{"formula": "Ca4Ag3Bi intermetallic", "sg": "R-3m", "case": "neutral vacancy on the calcium sublattice (next to 7 Ag, 1 Bi and 6 Ca), 32-atom cell", "xc": "DFT (r2SCAN)", "DOS near E_F (about ±0.4 eV) [states/eV per atom]": 0.452}
{"formula": "TaNi6In intermetallic", "sg": "P4/mmm", "case": "silver substitutional on nickel (next to 2 In, 8 Ni and 2 Ta), 1 in 24", "xc": "DFT (r2SCAN)", "substitutional energy [eV]": 1.34}
{"formula": "wolframite-type GaNbO4", "case": "tantalum substitutional on niobium, 1 in 8", "xc": "HISS", "remark": "doubtful: the cell isn't fully relaxed", "calculated widest gap in the density of states around E_F [eV]": 5.686, "calculated E_LUMO − E_HOMO [eV]": 5.686}
{"formula": "TaW4N5", "sg": "Cm", "case": "neutral Ta-on-W antisite (site 1 of 2), 30-atom cell", "xc": "HISS+SOC", "DOS near E_F (about ±0.4 eV) [states/eV per atom]": 0.366}
{"formula": "HfZr4NbN6 (hafnium zirconium niobium nitride)", "sg": "P3m1", "case": "carbon substitutional on nitrogen (site 5 of 6), 1 in 18", "xc": "DFT (r2SCAN)", "unit-cell parameter a [Å]": 3.223, "c [Å]": 15.73, "average distance from the dopant site to its 6 nearest neighbors [Å]": 2.209, "ΔV_atom/V_atom [%]": 0.452}
{"formula": "V2CdBr6 (vanadium cadmium bromide)", "case": "hafnium substitutional on vanadium in a sheet, 1 in 10", "xc": "vdW-DF-cx", "remark": "doubtful", "E_vac − E_CBM [eV]": 3.55}
{"formula": "Sc2MnRh3 intermetallic", "sg": "Cmmm", "case": "(0 1 0) face, 19.7 Å film", "xc": "hybrid DFT (HSE06)", "DOS near E_F (about ±0.2 eV) [states/eV per atom]": 0.298, "degree of spin polarisation around E_F [%]": -6.60, "highest spin moment of any atom [μ_B]": 4.286}
{"formula": "Ba2CuAg3O4 (barium copper silver oxide)", "sg": "C2/m", "xc": "DFT (r2SCAN)", "average distance d_avg from Cu to the 2 nearest atoms [Å]": 1.827, "average distance d_avg from Ag to the 2 nearest atoms [Å]": 2.081}